DFT results

HSE06 hybrid DFT gives Ge on In's site with added H near the interface of amorphous HfO2 on amorphous In3GaZn2O8 (3.3 Å into the amorphous In3GaZn2O8 from interface 1) (remark: one site in one model; shallow levels aren't counted; its depth differs with its charge) an only stable charge state within the gap of amorphous In3GaZn2O8 of 2 e.
HSE06 hybrid DFT predicts that In-site Sn with added H close to the a-Al2O3/a-In3GaZn2O8 interface (d_int = 0.0 Å (in a-Al2O3, from interface #1)) (remark: one site in one model; shallow levels aren't counted) has an only stable charge state within the gap of amorphous In3GaZn2O8 of 2 e.